First-principles data

A sheet of Sn2Te2Se (R-3m) (1 layer) was studied in r2SCAN+rVV10, where its ΔE_f equals -0.24 eV/atom.
Within PBEsol, the (100) surface plane of monoclinic LaZnAl (C2/m, #12) (7.6 Å slab) is found to have a DOS within ~0.2 eV of E_F of 0.872 states/eV per atom.
Within HSE06+D3, a two-dimensional structure of monoclinic CaOBr (C2/m, #12) (2L) is found to have an electron affinity χ of 3.47 eV.
Within PBEsol, the (100) surface plane of tetragonal Ta3TiC4 (I4/mmm, #139) (4.4 Å slab) is found to have a DOS within ~0.2 eV of E_F of 0.451 states/eV per atom.
cubic RhZnSn (F-43m, #216) was studied in r2SCAN, where its volume per atom equals 18.7 Å³/atom.
Within PBEsol, a substitutional Mn impurity at the Sb site in rhombohedral LaYSbTe (R3m, #160) (1 out of 7) is found to have a substitution energy of 4.17 eV.
Within HSE12s, rhombohedral LuTlPo2 (R-3m, #166) is found to have a computed E_g^dir of 1.177 eV.
Within SevenNet-0 (machine-learned potential), a substitutional Ca impurity at the Na site (site 1 of 2) in rhombohedral Na2SrSnCl6 (R3, #146) (1 out of 8) is found to have a substitution energy of -2.10 eV.
The (100) surface plane of tetragonal BaMg2PtAu (I4mm, #107) (4.4 Å slab) was studied in PBEsol, where its WF equals 2.95 eV.
A substitutional P impurity at the S site (site 1 of 3) in orthorhombic Cu2GeS3 (Fdd2, #43) (1 out of 12) was studied in PBEsol, where its substitution energy equals 1.01 eV.
A substitutional Pd impurity at the Au site in orthorhombic AuAg2 (Immm, #71) (1 out of 9) was studied in r2SCAN+SOC (remark: doubtful: it includes the strain energy of another functional's geometry), where its substitution energy equals -0.19 eV.
Within HSE06, the (010) surface plane of orthorhombic Ag2PdO2 (Immm, #71) (4.5 Å slab) is found to have a computed E_g^dir of 0.434 eV.
The (11-20) surface plane of trigonal HfTiN (P3m1, #156) (12.4 Å slab) was studied in SOGGA (remark: doubtful: it includes the strain energy of another functional's geometry), where its surface energy γ equals 2.52 J/m^2.
Within PBEsol, the (110) surface plane of tetragonal Hf5MoFe4 (P4/mmm, #123) (6.6 Å slab) is found to have a WF of 4.41 eV.
Within PET-MAD-S 1.6 (machine-learned potential), a substitutional Br impurity at the Cl site in tetragonal Sr2HFCl2 (P-4m2, #115) (1 out of 16) is found to have a substitution energy of 0.54 eV.
Within HSE06, the (10-10) surface of Be2Ru (P63/mmc) (11.2 Å film) is found to have a WF of 4.54 eV.
Within WC, the (100) surface plane of tetragonal CaPd2PAs (I4mm, #107) (4.2 Å slab) is found to have a WF of 3.72 eV.
Within PBEsol, the (001) surface plane of orthorhombic CaIrInGa2Al (Pmma, #51) (21.3 Å slab) is found to have a WF of 3.26 eV.
rhombohedral Zn4In4PO9 (R3m, #160) (pair arrangement: intermediate) was studied in r2SCAN+D3(BJ)-ATM, where its total spin moment m_s of the cell equals 2 μB and its maximum spin magnetic moment on a single atom equals 0.386 μB.
hexagonal Ta2Ni3Al (P6_3/mmc, #194) was studied in EAM (force field) (remark: without LO-TO splitting), where its maximum zone-center phonon frequency (no LO-TO splitting) equals 411 cm⁻¹.
As measured, undoped SnO2 (tetragonal, P42/mnm) has a band gap of 3.54 eV (300 K). A substitutional Zr impurity at the Sn site in rutile SnO2 (12.5% Zr-doped) was studied in GAM, where its computed widest DOS gap near the Fermi level E_F equals 1.226 eV and its computed energy gap between occupied and unoccupied states equals 1.226 eV.
Within r2SCANh, a substitutional Zn impurity at the In site (site 2 of 3) in monoclinic In5GaN6 (P2, #3) (1 out of 10) is found to have a computed widest DOS gap near the Fermi level E_F of 0.524 eV and a computed energy gap between occupied and unoccupied states of 0.000 eV.
Within HSE06, the (100) surface plane of monoclinic Nb2WMo6 (C2/m, #12) (18.2 Å slab) is found to have a WF of 3.85 eV.
The (10-10) surface plane of hexagonal Ca2Pd6As3 (P-62m, #189) (6.3 Å slab) was studied in PBEsol, where its DOS within ~0.2 eV of E_F equals 0.707 states/eV per atom.